CuO in #131 by DFT-r2SCAN -> formation energy -0.76 eV/atom; vs experimental value: CuO (tenorite, C2/c): formation enthalpy = -157.3 kJ/mol (298 K)
LiPbBr3 in Cmcm by DFT-r2SCAN -> formation energy -1.33 eV/atom
HoAu7 in #225 by vdW-DF3-opt2 -> formation energy -0.28 eV/atom
YFeNi4 in Cmmm by DFT-PBEsol -> formation energy -0.28 eV/atom
CoCr2O8 in #2 by r2SCAN+U -> formation energy -1.29 eV/atom
Mn2CrBr2Cl4 in #58 by r2SCAN+U+rVV10 -> formation energy -1.36 eV/atom
CrNbOF5 in #1 by r2SCAN+rVV10 -> formation energy -3.10 eV/atom
CaThTa2O8 in #3 by DFT-r2SCAN -> formation energy -3.49 eV/atom